DFT results

We ran G0W0+BSE on TiIn2ZnO6 (R3, #146) and found that its binding energy of the lowest Q = 0 exciton is 0.451 eV, its first bright exciton energy EX is 3.391 eV and its n(589 nm) with excitonic effects is 2.297. We ran AM05 on WAl5 (R-3c) (remark: doubtful: it includes the strain energy of another functional's geometry) and found that its formation energy per atom is -0.1 eV per atom. When Te2P2Se (R-3m) is calculated with DFT-LDA (remark: doubtful: the gap is so narrow that the bands may be inverted), the electron effective mass is 0.07 m0. When CaO3 (Aea2, #41) is calculated with DFT-LDA, the atomic volume is 11 A^3/atom. When TaBa2O4 (I4/mmm, #139) (at 6 GPa) is calculated with DFT (PBEsol), the lowest zone-center optical phonon frequency (negative if imaginary) is 98.44 cm-1. When CrGeF6 (R-3, #148) is calculated with DFT (PBEsol), the Debye temperature ΘD from the average sound velocity is 285.8 K. We ran PET-OMat-S+D3(BJ) (machine-learned potential) on Sn2VTiO8 (Immm, #71) and found that its bulk modulus B0 is 202 GPa. We ran rSCAN on Sr3Ca3As4P2 (P-62m, #189) (remark: doubtful: the gap is so narrow that the bands may be crossed or inverted) and found that its computed energy band gap is 0.0 eV. We ran DFT (r2SCAN) on CoFeWSi (F-43m, #216) and found that its average DOS within approximately ±0.2 eV of the Fermi level is 0.449 states/eV per atom, its avg. Fermi velocity vF is 4.261 10⁵ m/s, its spin polarisation in the vicinity of the Fermi level is 77.96 % and its largest on-site spin moment is 1.486 Bohr magnetons. When Ga6P4AsSb (P3m1, #156) is calculated with PET-OMAD-S (machine-learned potential), the bulk modulus B0 is 68 GPa. When GaIn3P2Sb2 (C2, #5) ((100) biaxial strain, ε = +1%) is calculated with evGW@r2SCAN, the computed energy band gap is 0.8 eV. When KAlS2 (R-3m) is calculated with WC, the Debye temperature ΘD from the average sound velocity is 442.3 K.